First-principles data

SiGe (Ge content 65.625%)/Si0.625Ge0.34375Sn0.03125 interface, pseudomorphic on Si0.5Ge0.5(001) by HSE06 with spin–orbit coupling -> E_c(second layer) - E_c(first layer) -0.175 eV, E_v(first layer) - E_v(second layer) 0.210 eV, calculated energy gap of the first layer 0.911 eV, calculated energy gap of the second layer 0.945 eV
In0.1875Al0.125Ga0.6875As/Al0.5Ga0.5As on GaAs(001) by HSE06 with spin–orbit coupling -> E_c(second layer) - E_c(first layer) 0.427 eV, E_v(first layer) - E_v(second layer) 0.299 eV, calculated energy gap of the first layer 1.23 eV, calculated energy gap of the second layer 1.96 eV
Al0.5Ga0.5As/In0.5625Ga0.4375P on GaAs(001) by HSE06 with spin–orbit coupling -> E_c(second layer) - E_c(first layer) -0.279 eV, E_v(first layer) - E_v(second layer) 0.158 eV, calculated energy gap of the first layer 1.96 eV, calculated energy gap of the second layer 1.84 eV
SiGe (Ge content 87.5%)/SiGe (Ge content 18.75%) interface, pseudomorphic on Si(001) by HSE06 with spin–orbit coupling -> E_c(second layer) - E_c(first layer) -0.274 eV, E_v(first layer) - E_v(second layer) 0.720 eV, calculated energy gap of the first layer 0.534 eV, calculated energy gap of the second layer 0.980 eV
In0.4375Al0.25Ga0.3125As0.875P0.125/InAlP (In content 87.5%) interface, pseudomorphic on GaAs(110) by HSE06 with spin–orbit coupling -> E_c(second layer) - E_c(first layer) 0.0427 eV, E_v(first layer) - E_v(second layer) 0.327 eV, calculated energy gap of the first layer 1.32 eV, calculated energy gap of the second layer 1.69 eV
ZnCdSe (Zn content 43.75%)/HgZnSe (Hg content 68.75%) interface, pseudomorphic on InP(001) by HSE06 with spin–orbit coupling -> E_c(second layer) - E_c(first layer) -0.912 eV, E_v(first layer) - E_v(second layer) -0.420 eV, calculated energy gap of the first layer 1.68 eV, calculated energy gap of the second layer 0.352 eV
InP/Hg0.125Zn0.1875Mg0.6875Se interface, pseudomorphic on InP(110) by HSE06 with spin–orbit coupling (remark: this method failed a lab check: barrier for electrons) -> E_c(second layer) - E_c(first layer) 0.160 eV
InGaAs (In content 6.25%)/Al0.6875Ga0.3125As0.75Sb0.25 interface, pseudomorphic on GaAs(001) by HSE06 with spin–orbit coupling -> E_c(second layer) - E_c(first layer) 0.277 eV, E_v(first layer) - E_v(second layer) -0.0407 eV, calculated energy gap of the first layer 1.19 eV, calculated energy gap of the second layer 1.43 eV